Calculated properties

- H-terminated Si(110) (one H per surface Si) after addition of 1.6 HCl per nm², recoil ejection of SiHCl2 from the surface, SiHCl2 group with 1 Si–Si back-bond and its Si at 1.09 Å below the outermost atom, launched as a whole with 4.212 eV along the outward normal, 1.25 nm² surface cell, T = 0 K, single trajectory: r2SCAN molecular dynamics Δz(SiHCl2, t = 18.39 fs) 0.510 Å, Δz(SiHCl2, t = 40.39 fs) 1.05 Å, Δz(SiHCl2, t = 64.59 fs) 1.53 Å, Δz(SiHCl2, t = 97.59 fs) 2.01 Å, Δz(SiHCl2, t = 156.99 fs) 2.50 Å